First-principles data

Calculations on Rb$_{2}$BaCd$_{2}$S$_{4}$ (C2/m, monoclinic) with PBEsol yield a theoretical band gap of 1.6 eV.

With PET-MAD-S 1.6 (machine-learned potential), we obtain for TiIr$_{2}$ (Fd-3m, cubic) a minimum optical phonon frequency ω$_{min}$ at the Γ point (imaginary modes negative) of -111.4 cm⁻¹.

With PBEsol, we obtain for NiCu6 (C2/m) a formation energy of 0.0 eV atom⁻¹.

With EAM (force field), we obtain for PdFe6 (C2/m) a G$_{Hill}$ of 74.89 GPa, a Young's modulus (Voigt–Reuss–Hill average) of 196.6 GPa, a Poisson's ratio (Voigt–Reuss–Hill average) of 0.312, a longitudinal sound speed in the polycrystalline material of 5.611 km s⁻¹, a transverse elastic wave velocity in the polycrystal of 2.931 km s⁻¹ and a θ$_{D}$ from the mean sound velocity of 426.3 K.